DFT results

When hexagonal ThTiGe<sub>3</sub> [P6<sub>3</sub>/mmc, no. 194] is calculated with r²SCAN, the volume is 20 Å3/atom. When cubic AcVO<sub>3</sub> [Pm-3m, no. 221] is calculated with r²SCAN, the volume is 12 Å3/atom. We ran r²SCAN on hexagonal LuNiAl [P-62m, no. 189] and found that its volume is 17 Å3/atom. We ran r²SCAN on orthorhombic ErYAl<sub>2</sub>O<sub>6</sub> [Pmc2<sub>1</sub>, no. 26] and found that its volume is 10 Å3/atom.